Formula, Symmetry, Method, Inverse range of the screening [Å⁻¹]
Mg2Al2S5, P-3m1, a fit to the RPA's screening (on r2SCAN's bands), 1.25
Ga1 Ge2 Na5, "P21/m, monoclinic", a fit to the RPA's screening (on r2SCAN's bands), 0.97
magnesium zirconate (MgZrO3), "R3c, rhombohedral", a fit to the RPA's screening (on r2SCAN's bands), 1.43
Ga4 Sb2 Se1 Sn1, "I-4, tetragonal", a fit to the RPA's screening (on r2SCAN's bands), 1.14
Nb2 O8 Ti1 Zn1, "P2, monoclinic", a fit to the RPA's screening (on r2SCAN's bands), 1.44
AgAl3Sb2Te2, P-4m2, a fit to the RPA's screening (on r2SCAN's bands), 1.14
Bi1 La1 O3, "R3c, rhombohedral", a fit to the RPA's screening (on r2SCAN's bands), 1.32
Au2 Ba1 Se4 Si1, "I222, orthorhombic", a fit to the RPA's screening (on r2SCAN's bands), 1.22